Relaxed structures from a DFT study of N on Si's site near the interface of SiO2 on Si(001)

They can include metastable forms and reference structures, such as a clean host or a free molecule. Learned potentials proposed many of the starting structures, and made any amorphous part.

A periodic cell (H6NO86Si165, charge -1), relaxed in r2SCAN:
258
Lattice="12.1738 0 0 0 12.1738 0 -0.3008 0.1299 29.8115" pbc="T T T"
O 1.137 8.223 0.091
Si 9.37 11.371 0.141
O 3.74 1.483 0.266
Si 2.657 8.885 0.393
Si 2.224 0.882 0.537
O 5.703 6.754 0.514
O 10.407 10.177 0.488
Si 5.092 2.38 0.657
Si 11.78 3.862 0.67
Si 11.804 7.673 0.654
Si 7.11 10.831 0.715
Si 7.388 6.887 0.83
Si 9.419 3.365 0.914
O 9.945 0.425 1.011
Si 3.738 4.318 1.287
Si 4.367 7.326 1.392
Si 2.433 10.942 1.694
Si 6.05 0.424 1.929
Si 0.94 2.345 1.915
Si 12.124 5.8 1.929
N 3.416 5.97 1.926
Si 11.003 9.494 1.88
Si 8.264 5.043 2.07
Si 7.366 8.866 2.064
Si 9.603 1.47 2.24
Si 2.001 6.296 3.02
Si 0.625 10.4 3.129
Si 4.234 11.632 3.128
Si 2.785 3.135 3.157
Si 6.374 4.232 3.201
Si 10.236 5.547 3.334
Si 5.52 8.116 3.302
Si 9.22 9.2 3.391
Si 7.777 0.768 3.463
Si 11.502 1.762 3.481
Si 1.336 8.425 4.335
Si 3.579 1.298 4.466
Si 6.06 6.137 4.562
Si 4.829 9.885 4.62
Si 7.204 2.635 4.723
Si 10.874 3.7 4.693
Si 2.375 4.806 4.736
Si 9.727 7.346 4.732
Si 8.504 11.044 4.685
Si -0.001 12.089 4.699
Si 11.669 7.929 5.902
Si 2.993 9.161 5.902
Si 1.827 0.656 5.957
Si 5.369 1.887 5.959
Si 4.248 5.533 5.972
Si 7.843 6.734 6.011
Si 6.663 10.405 6.014
Si 9.062 3.103 6.064
Si 0.52 4.299 6.051
Si 10.323 11.589 6.059
Si 6.018 0.069 7.341
Si 3.611 7.355 7.324
Si 10.964 9.726 7.338
Si 2.395 10.982 7.309
Si 9.706 1.264 7.388
Si 1.166 2.455 7.358
Si 4.809 3.7 7.353
Si 8.47 4.931 7.406
Si -0.026 6.146 7.375
Si 7.256 8.559 7.374
Si 7.856 0.657 8.713
Si 11.525 1.87 8.744
Si 2.99 3.093 8.715
Si 6.633 4.286 8.739
Si 10.311 5.542 8.737
Si 1.804 6.739 8.721
Si 5.43 7.939 8.728
Si 9.111 9.135 8.719
Si 0.577 10.405 8.711
Si 4.207 11.581 8.7
Si -0.045 0.05 10.095
Si 3.592 1.249 10.062
Si 7.266 2.472 10.101
Si 10.934 3.71 10.1
Si 2.405 4.909 10.096
Si 6.017 6.102 10.116
Si 9.674 7.316 10.124
Si 1.164 8.561 10.064
Si 4.819 9.77 10.077
Si 8.481 10.995 10.056
Si 5.421 1.845 11.43
Si 11.518 7.937 11.442
Si 2.986 9.142 11.421
Si 6.65 10.392 11.428
Si 10.288 11.625 11.437
Si 1.778 0.662 11.462
Si 9.094 3.113 11.46
Si 0.601 4.29 11.467
Si 4.202 5.499 11.509
Si 7.845 6.687 11.494
Si 9.707 1.297 12.81
Si 4.832 3.637 12.842
Si -0.007 6.111 12.808
Si 3.559 7.351 12.844
Si 7.215 8.552 12.779
Si 10.86 9.769 12.76
Si 2.365 10.961 12.754
Si 6.028 12.217 12.81
Si 1.214 2.485 12.879
Si 8.471 4.873 12.914
Si 9.018 9.197 14.118
Si 0.532 10.321 14.081
Si 4.17 11.546 14.126
Si 7.856 0.742 14.157
Si 11.523 1.901 14.205
Si 10.378 5.52 14.189
Si 5.399 7.979 14.162
Si 3.075 3.007 14.284
Si 6.601 4.228 14.278
Si 1.765 6.697 14.251
Si 8.392 11.061 15.444
Si -0.073 12.147 15.412
Si 5.994 6.166 15.498
Si 9.739 7.406 15.453
Si 3.609 1.092 15.629
Si 10.942 3.711 15.637
Si 2.523 4.884 15.608
Si 1.077 8.544 15.563
Si 4.795 9.775 15.557
Si 7.173 2.389 15.748
Si 7.958 6.596 16.669
Si 10.309 11.432 16.722
Si 1.791 0.088 16.816
Si 2.855 9.339 16.838
Si 6.462 10.914 16.791
Si 8.907 3.555 16.896
Si 0.698 4.312 16.935
Si 11.281 8.458 16.903
Si 5.558 1.042 17.001
Si 4.324 5.563 17.03
O 8.312 5.067 17.142
O 10.766 9.956 17.275
O 2.349 10.811 17.341
O 0.425 5.762 17.628
H 4.822 4.335 17.722
H 10.069 0.153 17.887
O 7.851 7.609 17.949
O 1.254 0.738 18.214
O 1.043 3.328 18.197
O 3.082 8.404 18.186
O 6.891 10.141 18.194
O 9.241 3.115 18.445
O 11.392 7.84 18.416
Si 4.147 7.273 18.691
Si 7.027 8.662 18.849
Si 11.735 6.335 18.865
O 10.381 5.479 19.008
O 5.536 8.056 19.007
Si 1.57 2.069 19.058
Si 4.612 1.339 19.198
O 3.183 2.153 19.249
Si 9.668 4.164 19.614
O 4.377 12.004 19.804
O 5.6 2.169 20.185
O 0.435 6.292 20.208
O 3.711 6.683 20.174
O 7.812 8.806 20.253
O 0.761 1.972 20.461
O 10.749 3.428 20.53
O 8.399 4.663 20.457
H 2.189 10.953 20.561
O 6.045 5.689 20.832
O 7.969 1.444 21.022
O 10.563 0.872 21.144
H 2.409 7.913 21.115
Si 3.49 11.401 21.051
Si 11.514 2.193 21.203
O 8.712 11.13 21.152
Si 4.7 6.348 21.445
Si 6.538 2.022 21.494
Si 9.078 0.443 21.645
Si 7.263 4.913 21.555
Si 8.123 9.686 21.576
Si 0.541 6.907 21.697
O 1.733 7.992 21.797
O 4.24 10.168 21.786
O 3.304 0.437 22.119
O 6.75 3.491 22.139
O 11.319 7.626 22.055
O 5.071 7.722 22.192
O 6.743 9.811 22.4
O 4.038 5.287 22.468
O 9.217 9.024 22.542
O 5.833 1.059 22.6
O 11.735 2.627 22.747
O 0.759 5.659 22.703
Si 5.248 9.258 22.653
O 7.737 5.828 22.807
Si 4.304 1.159 23.163
O 3.93 2.722 23.192
Si 10.4 8.198 23.241
O 8.944 0.583 23.253
O 9.885 4.517 23.269
Si 3.865 4.242 23.7
Si 10.95 3.47 23.89
Si 8.905 5.637 23.916
O 9.736 7.001 24.108
Si 1.034 5.264 24.241
O 11.313 9.06 24.264
O 4.974 9.327 24.25
O 2.411 4.457 24.352
O 11.146 0.112 24.487
O 4.168 0.417 24.596
Si 9.745 0.904 24.614
O 10.08 2.47 24.801
O -0.146 4.285 24.769
O 1.584 11.989 24.845
O 4.938 4.461 24.898
O 1.1 6.592 25.134
O 8.317 5.198 25.344
O 4.725 6.975 25.327
Si 5.41 8.431 25.537
Si 0.136 12.072 25.575
Si 2.986 12.229 25.643
O 7.039 8.427 25.674
O 8.894 0.465 25.885
Si 11.166 9.293 25.873
Si 4.847 5.553 26.104
O 9.565 9.391 26.088
O -0.233 10.66 26.305
O 3.216 10.91 26.521
O 0.214 1.206 26.554
Si 1.082 7.273 26.599
O 2.252 8.389 26.606
O 2.818 1.308 26.659
O 11.832 8.064 26.715
Si 8.056 9.25 26.653
Si 7.719 5.09 26.84
O 7.42 10.729 26.84
O 6.222 5.695 26.935
O 4.803 8.987 26.93
O 3.645 5.17 27.113
O 7.511 3.529 27.178
Si 3.284 9.468 27.224
Si 8.174 12.114 27.215
Si 1.47 1.815 27.42
O 1.594 3.435 27.504
O 1.314 6.101 27.716
O 7.135 1.034 27.788
O 8.675 5.892 27.879
Si 2.318 4.821 28.004
O 8.182 8.504 28.069
Si 7.172 2.535 28.408
O 9.273 11.81 28.362
O 2.983 9.582 28.796
O 1.262 1.09 28.852
Si 8.7 7.199 28.893
O 5.736 2.776 29.129
H 11.865 4.163 29.058
H 6.059 10.569 29.3
O 8.388 2.753 29.435
O 10.259 7.448 29.389
O 2.687 4.646 29.57

A periodic cell (H6NO86Si165, net moment 1 μB), relaxed in r2SCAN:
258
Lattice="12.1738 0 0 0 12.1738 0 -0.3008 0.1299 29.8115" pbc="T T T"
O 1.143 8.234 0.079
Si 9.379 11.376 0.117
O 3.739 1.554 0.311
Si 2.661 8.899 0.372
Si 2.236 0.897 0.535
O 5.701 6.762 0.505
O 10.411 10.181 0.474
Si 11.793 3.87 0.647
Si 11.809 7.683 0.636
Si 5.136 2.379 0.666
Si 7.12 10.832 0.688
Si 7.384 6.92 0.79
Si 9.445 3.35 0.884
O 9.95 0.426 0.999
Si 3.688 4.345 1.284
Si 4.364 7.343 1.375
Si 2.441 10.951 1.683
Si 6.059 0.406 1.921
Si 0.919 2.337 1.898
Si 12.14 5.808 1.908
N 3.429 5.983 1.939
Si 11.009 9.502 1.865
Si 8.34 5.089 1.988
Si 7.373 8.879 2.052
Si 9.609 1.467 2.229
Si 1.998 6.322 3.028
Si 2.739 3.144 3.149
Si 0.628 10.413 3.116
Si 4.233 11.639 3.121
Si 10.269 5.558 3.332
Si 5.512 8.155 3.278
Si 7.791 0.741 3.443
Si 6.666 4.337 3.393
Si 9.228 9.204 3.378
Si 11.498 1.761 3.479
Si 1.333 8.442 4.332
Si 3.569 1.306 4.45
Si 6.014 6.221 4.605
Si 4.824 9.903 4.624
Si 10.874 3.699 4.687
Si 2.356 4.819 4.732
Si 9.726 7.354 4.722
Si 8.511 11.034 4.687
Si -0.001 12.09 4.695
Si 7.224 2.546 4.778
Si 11.669 7.935 5.899
Si 2.99 9.169 5.902
Si 1.824 0.664 5.952
Si 5.338 1.883 5.971
Si 4.219 5.533 5.988
Si 7.854 6.746 6.023
Si 6.663 10.41 6.013
Si 9.084 3.107 6.086
Si 0.511 4.305 6.057
Si 10.327 11.59 6.058
Si 6.015 0.068 7.346
Si 3.601 7.367 7.331
Si 10.964 9.729 7.338
Si 2.394 10.991 7.307
Si 9.713 1.258 7.399
Si 1.165 2.46 7.357
Si 4.807 3.706 7.361
Si 8.463 4.935 7.413
Si -0.031 6.154 7.375
Si 7.252 8.571 7.381
Si 7.853 0.663 8.715
Si 11.529 1.875 8.749
Si 2.985 3.097 8.718
Si 6.63 4.29 8.747
Si 10.31 5.548 8.74
Si 1.797 6.744 8.725
Si 5.426 7.943 8.731
Si 9.114 9.139 8.721
Si 0.577 10.41 8.71
Si 4.203 11.583 8.704
Si -0.044 0.053 10.097
Si 3.591 1.253 10.064
Si 7.265 2.475 10.105
Si 10.933 3.715 10.102
Si 2.403 4.915 10.098
Si 6.014 6.108 10.12
Si 9.672 7.321 10.127
Si 1.162 8.568 10.066
Si 4.817 9.774 10.081
Si 8.479 10.999 10.056
Si 5.419 1.85 11.431
Si 11.517 7.942 11.443
Si 2.985 9.146 11.423
Si 6.649 10.396 11.429
Si 10.287 11.629 11.437
Si 1.777 0.666 11.463
Si 9.093 3.118 11.461
Si 0.6 4.295 11.469
Si 4.199 5.503 11.511
Si 7.844 6.691 11.497
Si 9.707 1.301 12.81
Si 4.832 3.641 12.843
Si -0.007 6.117 12.809
Si 3.558 7.355 12.846
Si 7.215 8.557 12.781
Si 10.859 9.773 12.761
Si 2.365 10.965 12.755
Si 6.028 12.221 12.81
Si 1.213 2.489 12.88
Si 8.47 4.878 12.915
Si 9.018 9.202 14.119
Si 0.531 10.326 14.081
Si 4.17 11.55 14.126
Si 7.856 0.747 14.156
Si 11.523 1.906 14.205
Si 10.378 5.525 14.189
Si 5.399 7.983 14.163
Si 3.075 3.012 14.283
Si 6.601 4.232 14.279
Si 1.765 6.701 14.251
Si 8.393 11.066 15.443
Si -0.073 12.152 15.412
Si 5.994 6.17 15.498
Si 9.74 7.411 15.452
Si 3.611 1.096 15.627
Si 10.943 3.716 15.634
Si 2.525 4.889 15.606
Si 1.077 8.549 15.562
Si 4.796 9.78 15.556
Si 7.174 2.393 15.747
Si 7.958 6.6 16.669
Si 10.309 11.438 16.722
Si 1.793 0.094 16.814
Si 2.855 9.343 16.837
Si 6.463 10.919 16.79
Si 8.909 3.559 16.895
Si 0.699 4.318 16.932
Si 11.282 8.463 16.904
Si 5.559 1.046 16.997
Si 4.324 5.566 17.03
O 8.312 5.07 17.135
O 10.765 9.961 17.271
O 2.35 10.816 17.336
O 0.427 5.771 17.618
H 4.823 4.335 17.715
H 10.068 0.16 17.885
O 7.852 7.615 17.945
O 1.256 0.746 18.209
O 1.044 3.334 18.191
O 3.082 8.406 18.181
O 6.893 10.145 18.189
O 9.246 3.119 18.44
O 11.395 7.846 18.415
Si 4.148 7.277 18.691
Si 7.028 8.667 18.847
Si 11.741 6.339 18.861
O 10.387 5.482 19
O 5.537 8.062 19.001
Si 1.575 2.076 19.054
Si 4.615 1.346 19.193
O 3.188 2.162 19.238
Si 9.674 4.168 19.61
O 4.378 12.01 19.794
O 5.605 2.175 20.177
O 0.444 6.295 20.201
O 3.712 6.688 20.173
O 7.814 8.811 20.25
O 8.404 4.67 20.449
O 0.769 1.979 20.458
O 10.755 3.434 20.525
H 2.192 10.956 20.556
O 6.048 5.694 20.824
O 7.978 1.455 21.009
Si 3.493 11.405 21.042
O 10.57 0.875 21.133
H 2.41 7.937 21.113
O 8.712 11.138 21.141
Si 11.52 2.197 21.197
Si 4.704 6.353 21.441
Si 6.547 2.029 21.483
Si 7.266 4.919 21.546
Si 9.084 0.45 21.631
Si 8.128 9.694 21.571
Si 0.548 6.912 21.69
O 1.732 8.006 21.793
O 4.246 10.173 21.776
O 11.319 7.62 22.045
O 3.311 0.443 22.11
O 6.756 3.497 22.132
O 5.076 7.726 22.188
O 6.75 9.815 22.399
O 4.047 5.293 22.469
O 9.227 9.037 22.536
O 5.843 1.062 22.588
Si 5.254 9.264 22.643
O 11.74 2.63 22.742
O 0.774 5.668 22.7
O 7.741 5.834 22.798
O 8.952 0.593 23.24
Si 4.315 1.162 23.15
O 3.941 2.725 23.19
Si 10.405 8.202 23.229
O 9.894 4.526 23.261
Si 3.873 4.244 23.695
Si 10.958 3.477 23.881
Si 8.911 5.645 23.902
O 9.736 7.011 24.103
Si 1.044 5.266 24.235
O 4.975 9.332 24.243
O 11.327 9.057 24.255
O 2.421 4.457 24.353
O 11.148 0.116 24.487
O 4.181 0.416 24.584
Si 9.75 0.915 24.6
O 10.087 2.48 24.796
O -0.138 4.291 24.762
O 1.589 11.998 24.834
O 4.944 4.464 24.899
O 1.114 6.588 25.139
O 8.322 5.205 25.332
O 4.726 6.98 25.329
Si 5.413 8.437 25.525
Si 0.143 12.073 25.566
Si 2.995 12.234 25.624
O 7.044 8.43 25.661
O 8.89 0.482 25.87
Si 11.178 9.294 25.859
Si 4.854 5.558 26.1
O 9.575 9.399 26.075
O -0.219 10.659 26.297
O 3.216 10.919 26.513
O 0.224 1.201 26.558
O 2.833 1.315 26.643
Si 1.088 7.275 26.597
O 2.258 8.39 26.613
Si 8.065 9.257 26.628
O 11.837 8.065 26.712
Si 7.723 5.095 26.823
O 7.426 10.734 26.827
O 6.228 5.701 26.935
O 4.812 8.997 26.922
O 3.659 5.172 27.124
O 7.514 3.533 27.164
Si 3.292 9.476 27.211
Si 8.177 12.12 27.194
Si 1.486 1.816 27.404
O 1.601 3.437 27.501
O 1.323 6.106 27.724
O 7.135 1.032 27.784
O 8.681 5.889 27.873
Si 2.323 4.822 27.99
O 8.193 8.514 28.049
O 9.279 11.821 28.345
Si 7.18 2.536 28.386
O 1.301 1.097 28.846
O 2.998 9.597 28.788
Si 8.709 7.208 28.862
H 11.879 4.166 29.036
O 5.75 2.783 29.129
H 6.057 10.57 29.281
O 8.399 2.753 29.415
O 10.261 7.45 29.382
O 2.685 4.629 29.57

A periodic cell (H6NO86Si165, charge +1), relaxed in r2SCAN:
258
Lattice="12.1738 0 0 0 12.1738 0 -0.3008 0.1299 29.8115" pbc="T T T"
O 1.143 8.238 0.077
Si 9.388 11.379 0.102
O 3.739 1.57 0.321
Si 2.658 8.908 0.359
Si 2.239 0.899 0.525
O 5.697 6.767 0.505
O 10.414 10.183 0.473
Si 11.801 3.871 0.634
Si 11.809 7.687 0.626
Si 5.148 2.373 0.655
Si 7.126 10.836 0.668
Si 7.375 6.942 0.769
Si 9.46 3.341 0.883
O 9.952 0.431 0.991
Si 3.679 4.354 1.284
Si 4.355 7.351 1.364
Si 2.441 10.955 1.675
Si 6.061 0.4 1.912
Si 0.916 2.335 1.889
Si 12.15 5.808 1.893
N 3.433 5.99 1.947
Si 11.013 9.505 1.861
Si 8.37 5.12 1.953
Si 7.376 8.892 2.04
Si 9.619 1.462 2.227
Si 1.999 6.333 3.032
Si 2.731 3.148 3.145
Si 0.63 10.417 3.11
Si 4.231 11.643 3.114
Si 10.3 5.564 3.347
Si 5.508 8.188 3.261
Si 7.796 0.732 3.428
Si 9.228 9.211 3.371
Si 11.504 1.758 3.477
Si 6.913 4.449 3.58
Si 1.333 8.449 4.329
Si 3.561 1.305 4.443
Si 5.964 6.27 4.62
Si 4.815 9.915 4.626
Si 10.882 3.693 4.688
Si 2.348 4.822 4.729
Si 9.727 7.364 4.717
Si 8.508 11.033 4.69
Si -0.001 12.088 4.694
Si 7.223 2.507 4.802
Si 11.675 7.937 5.897
Si 2.985 9.17 5.903
Si 1.822 0.662 5.953
Si 5.314 1.882 5.982
Si 4.197 5.525 6.009
Si 7.874 6.736 6.03
Si 6.657 10.412 6.01
Si 9.103 3.114 6.102
Si 0.514 4.306 6.066
Si 10.327 11.586 6.056
Si 3.589 7.371 7.338
Si 10.961 9.727 7.337
Si 2.389 10.99 7.309
Si 6.008 0.065 7.351
Si 9.709 1.246 7.404
Si 1.163 2.456 7.359
Si 4.803 3.704 7.375
Si 8.456 4.929 7.428
Si -0.038 6.155 7.377
Si 7.233 8.572 7.38
Si 7.845 0.661 8.718
Si 2.978 3.095 8.727
Si 10.31 5.546 8.749
Si 1.789 6.743 8.732
Si 5.416 7.937 8.737
Si 9.111 9.127 8.714
Si 0.573 10.407 8.711
Si 4.196 11.581 8.708
Si 11.527 1.878 8.751
Si 6.623 4.287 8.76
Si -0.051 0.048 10.097
Si 3.586 1.25 10.07
Si 7.261 2.472 10.114
Si 10.928 3.711 10.108
Si 2.397 4.914 10.103
Si 6.008 6.107 10.128
Si 9.664 7.319 10.131
Si 1.155 8.567 10.07
Si 4.813 9.772 10.083
Si 8.469 10.992 10.052
Si 5.414 1.847 11.437
Si 11.512 7.94 11.447
Si 2.98 9.142 11.426
Si 6.644 10.39 11.432
Si 10.28 11.623 11.434
Si 1.77 0.663 11.465
Si 9.089 3.115 11.467
Si 0.596 4.292 11.474
Si 4.194 5.5 11.517
Si 7.84 6.688 11.503
Si 9.701 1.295 12.811
Si 4.827 3.638 12.847
Si -0.013 6.115 12.812
Si 3.553 7.352 12.85
Si 7.21 8.554 12.785
Si 10.852 9.771 12.762
Si 2.359 10.962 12.757
Si 6.024 12.217 12.813
Si 1.208 2.485 12.883
Si 8.465 4.874 12.92
Si 9.013 9.199 14.123
Si 0.525 10.323 14.083
Si 4.166 11.546 14.126
Si 7.852 0.743 14.158
Si 11.518 1.901 14.206
Si 10.374 5.522 14.193
Si 5.394 7.98 14.166
Si 3.07 3.008 14.286
Si 6.597 4.229 14.283
Si 1.76 6.698 14.254
Si 8.389 11.063 15.444
Si -0.078 12.148 15.413
Si 5.989 6.167 15.501
Si 9.736 7.408 15.454
Si 3.609 1.092 15.627
Si 10.939 3.712 15.635
Si 2.521 4.886 15.607
Si 1.072 8.546 15.563
Si 4.792 9.778 15.557
Si 7.17 2.389 15.749
Si 7.954 6.598 16.672
Si 10.305 11.436 16.726
Si 1.79 0.091 16.815
Si 2.851 9.339 16.838
Si 6.459 10.918 16.792
Si 8.906 3.555 16.897
Si 0.696 4.317 16.934
Si 11.278 8.46 16.908
Si 5.556 1.044 16.999
Si 4.32 5.562 17.033
O 8.307 5.066 17.13
O 10.76 9.958 17.268
O 2.346 10.812 17.332
O 0.424 5.772 17.613
H 4.82 4.326 17.708
H 10.064 0.159 17.887
O 7.85 7.614 17.944
O 1.254 0.746 18.206
O 1.04 3.332 18.19
O 3.076 8.399 18.178
O 6.891 10.142 18.187
O 9.244 3.115 18.439
O 11.392 7.842 18.416
Si 4.144 7.274 18.694
Si 7.025 8.665 18.849
Si 11.74 6.336 18.862
O 10.387 5.476 18.993
O 5.534 8.06 18.994
Si 1.573 2.075 19.054
Si 4.612 1.346 19.196
O 3.186 2.163 19.232
Si 9.674 4.165 19.611
O 4.375 12.009 19.789
O 5.605 2.176 20.174
O 0.446 6.291 20.2
O 3.711 6.685 20.173
O 7.81 8.809 20.25
O 8.404 4.669 20.446
O 0.771 1.977 20.457
O 10.756 3.431 20.523
H 2.191 10.955 20.554
O 6.047 5.694 20.82
O 7.98 1.459 21.004
Si 3.493 11.403 21.04
O 10.571 0.872 21.128
H 2.41 7.94 21.115
O 8.705 11.14 21.133
Si 11.52 2.194 21.195
Si 4.705 6.351 21.441
Si 6.549 2.03 21.48
Si 7.266 4.919 21.542
Si 9.083 0.449 21.624
Si 8.128 9.695 21.569
Si 0.551 6.908 21.689
O 1.733 8.002 21.797
O 4.25 10.172 21.771
O 11.321 7.616 22.043
O 3.313 0.442 22.107
O 6.755 3.498 22.13
O 5.076 7.725 22.187
O 6.753 9.812 22.403
O 4.05 5.292 22.471
O 9.235 9.045 22.532
O 5.846 1.062 22.584
Si 5.255 9.263 22.64
O 11.741 2.626 22.74
O 0.776 5.665 22.701
O 7.742 5.834 22.794
Si 4.319 1.16 23.145
O 8.951 0.59 23.234
O 3.942 2.722 23.191
Si 10.408 8.204 23.223
O 9.902 4.532 23.257
Si 3.876 4.241 23.695
Si 10.96 3.478 23.877
Si 8.915 5.649 23.893
O 9.734 7.018 24.101
Si 1.047 5.261 24.234
O 4.973 9.331 24.24
O 11.332 9.056 24.253
O 2.426 4.458 24.359
O 11.145 0.116 24.488
O 4.184 0.414 24.581
Si 9.749 0.918 24.59
O 10.085 2.482 24.79
O -0.134 4.285 24.763
O 1.589 12.003 24.831
O 4.947 4.461 24.901
O 1.115 6.581 25.144
O 8.329 5.208 25.327
O 4.729 6.979 25.335
Si 5.414 8.438 25.52
Si 0.143 12.074 25.562
Si 2.996 12.237 25.617
O 7.046 8.43 25.658
O 8.885 0.489 25.863
Si 11.184 9.294 25.855
Si 4.859 5.555 26.098
O 9.581 9.401 26.077
O -0.215 10.659 26.296
O 3.213 10.925 26.514
O 0.224 1.201 26.558
O 2.836 1.319 26.639
Si 1.09 7.275 26.595
O 2.26 8.39 26.615
Si 8.068 9.258 26.617
O 11.84 8.067 26.716
Si 7.728 5.091 26.811
O 7.43 10.733 26.832
O 6.233 5.693 26.938
O 4.815 9.001 26.919
O 3.669 5.17 27.132
O 7.526 3.526 27.156
Si 3.295 9.479 27.201
Si 8.184 12.12 27.185
Si 1.488 1.818 27.393
O 1.602 3.439 27.508
O 1.33 6.11 27.733
O 7.146 1.027 27.798
O 8.684 5.879 27.874
Si 2.328 4.824 27.986
O 8.193 8.513 28.044
O 9.292 11.823 28.335
Si 7.184 2.537 28.376
O 1.307 1.102 28.842
Si 8.712 7.206 28.843
O 3.004 9.6 28.784
H 11.877 4.167 29.023
O 5.751 2.784 29.119
H 6.053 10.571 29.271
O 8.389 2.773 29.424
O 10.256 7.446 29.385
O 2.691 4.626 29.574
